Compound	Space group	System	Functional	Remark	Result
CH2C(CH)NCCHN adsorbed on Co/Si-terminated CoSi2(110)	-	-	rev-vdW-DF2	this method missed its lab check	formation energy (against CH4(g), NH3(g) and H2(g)) 6.31 eV
hafnon (HfSiO4)	-	migration of the N_O–v_O pair, path: the lowest for long-range travel along one line, charge -1	GGA-PBEsol	a rival form or path lies close; not checked against measurements	migration volume (positive if pressure raises the barrier) 4.4 Å³; slope of the migration barrier with tensile biaxial strain in the (001) plane -74 meV/%; slope of the migration barrier with tensile strain under uniaxial stress along [100] (minimum over orientations) -49 meV/%; slope of the migration barrier with tensile strain under uniaxial stress along [100] (maximum over orientations) -20 meV/%
Al(C2H5)3 adsorbed on Al/Sc-terminated Al3Sc(111) precovered with 5.2 I per nm²	-	1.16 nm² cell	rev-vdW-DF2	this method missed its lab check on clean surfaces; it binds differently on the clean surface	change in adsorption energy from the clean surface (positive if weaker) 0.71 eV
Br-covered Mo(100) at a coverage of 10.1 Br atoms/nm², starting from the clean surface	-	surface unit cell of 0.79 nm²	RPBE//r²SCAN+rVV10	r2SCAN+rVV10 missed its lab check on level shifts; r2SCAN+rVV10's magnetism here may be an artefact	work function 4.45 eV; change in work function from the unmodified surface 0.54 eV
HF/hexagonal La2O3(0001) at 1.7 HF nm⁻², from the clean surface	-	surface unit cell of 1.20 nm²	r²SCAN+rVV10	a rebuilt layer, which a real surface needn't reach	number of broken back bonds in the cell 4
Ni2Al3	No. 164	bound Ar–vacancy pair, with the vacancy on the Al site,, most stable of the nonequivalent Al vacancy sites	r²SCAN+rVV10 on rescaled r²SCAN geometries	not checked against measurements; includes the vacancy's move to another kind of site	log10 of the vacancies per host atom needed to trap half of the Ar (100 °C) -48.5; log10 of the vacancies per host atom needed to trap half of the Ar (400 °C) -27.4; log10 of the vacancies per host atom needed to trap half of the Ar (800 °C) -17.6
surface-hydroxylated anatase TiO2(001) (4.7 OH_t/nm²)	-	surface Ti atom (bonded to 6 O; 1.5 Å below the adsorbate-free surface's top heavy atom) beside intact adsorbed Hf(NMe2)4, θ = 0.78 nm⁻²	HSE06 ΔSCF on r²SCAN+rVV10 geometries	its lab check passed, but had no case like this; the real surface's full reconstruction is left out; at best metastable, as a reacted form is lower; less sure, as electrons probably drifted into a level that the hole pulls down; less sure for a transition metal in a compound	core-level Ti 2p3/2 binding-energy shift (relative to the substrate's own line) -0.19 eV
a-In-Zn-O (cation ratio In:Zn = 1:5)	-	O atom (bonded to 1 In and 3 Zn; 3.68 Å from the defect) at an O vacancy (charge 0; the missing O was bonded to 4 Zn; nearest metals Zn at 1.7 Å, Zn at 1.8 Å, Zn at 1.9 Å, Zn at 2.1 Å and Zn at 3.2 Å)	LAK on r²SCAN geometries	such values missed their lab check; a learned potential made the glass; it may ionize in a larger cell	quadrupole coupling C_Q of ¹⁷O 3.15 MHz
gaseous IrCp(CO)(py)	-	name: carbonyl(cyclopentadienyl)(pyridine)iridium	G0W0@ωB97X-D3(BJ)//ωB97X-D3(BJ)	not checked against measurements	binding energy of occupied level 25 (counted from the highest, with levels of like energy grouped) 24.8 eV; binding energy of occupied level 26 (counted from the highest, with levels of like energy grouped) 25.9 eV; binding energy of occupied level 27 (counted from the highest, with levels of like energy grouped) 26.8 eV; binding energy of occupied level 28 (counted from the highest, with levels of like energy grouped) 29.8 eV; binding energy of occupied level 29 (counted from the highest, with levels of like energy grouped) 32.4 eV
a-In-Zn-O (cation ratio In:Zn = 5:1)	-	In atom (bonded to 6 O; 3.25 Å from the defect) at an O vacancy holding two H (charge 0; as two H on metals; the missing O was bonded to 3 In; nearest metals In at 2.0 Å, In at 2.1 Å, In at 2.2 Å, In at 3.3 Å and Zn at 3.3 Å)	HSE06 on r²SCAN geometries	such values missed their lab check, which had only other elements; a learned potential made the glass	quadrupole coupling C_Q of ¹¹⁵In -296 MHz
stibnite Sb2S3	-	Sb-site W, 4c Wyckoff site, 5 S neighbors, mean distance 2.70 Å	DD-RSH-CAM	spin-orbit coupling matters here, and is left out; less sure for a partly filled d or f shell; the carriers may be the host's own	transition level above valence band (0/-2) 1.49 eV; transition level below conduction band (0/-2) 0.32 eV
cubic diamond (C)	-	B-N pair (B_C–N_C), q = -1, point group Cs	r2SCAN meta-GGA	-	mean distance from N to 2 C neighbours (for the defect's N) 1.451 Å; bond length B-N (at the defect) 1.517 Å; net spin moment 1 μB
CuAu-I ordered In0.5Ga0.5As	No. 115	S-vacancy pair (S_As–v_In), chemically ordered alloy, most stable configuration at every charge state	HSE06 hybrid DFT	not checked against measurements	lowest principal value of the elastic dipole (positive if it expands the crystal) (charge -1, Fermi level at the valence band top) -18.3 eV; middle principal value of the elastic dipole (positive if it expands the crystal) (charge -1, Fermi level at the valence band top) -9.9 eV; highest principal value of the elastic dipole (positive if it expands the crystal) (charge -1, Fermi level at the valence band top) -4.7 eV
α-cristobalite SiO2(101) with 2.4 OSiMe3 and 2.4 OH per nm²	-	N atom (in a molecule with no bond to the surface; bonded to 2 C and Zr; one of 4 alike) of intact adsorbed Zr(NEtMe)4, coverage 0.61 per nm²	PBEsol ΔSCF on r²SCAN+rVV10 geometries	its lab check passed, but had no case like this; one of several forms of this termination	core-level N 1s binding energy (from the vacuum level of the adsorbate-free surface, calibrated to one measured line) 402.01 eV
Ir(acac)3* ⟶ Ir(acac)2* + acac* over Ir(111) at a precoverage of 3.7 CO nm⁻²	-	1.61 nm² cell, acac: acetylacetonate	harmonic transition-state theory on RPBE//rev-vdW-DF2	any barrier to entering the layer is left out; DFT didn't follow the whole path; may be too fast, as any rise to the separated fragments isn't counted	log10 of the reaction probability per collision from the gas (300 °C, if the layer doesn't block it) -47.6
initially bare Ge(100), with buckled dimers (p(2×2)), then modified (added Br: 1.6 per nm²)	-	recoil ejection of Br from the surface, kick along the outward normal to the Br atom, which has 1 Br-Ge bond to the surface and is outermost, 1.28 nm² cell at 0 K, one trajectory after a recoil of 3.845 eV	r²SCAN molecular dynamics	-	force pulling the Br back (at 17.36 fs) 1.93 eV/Å; force pulling the Br back (at 38.43 fs) 1.73 eV/Å; force pulling the Br back (at 64.27 fs) 1.32 eV/Å; force pulling the Br back (at 91.04 fs) 0.97 eV/Å; force pulling the Br back (at 133.04 fs) 0.39 eV/Å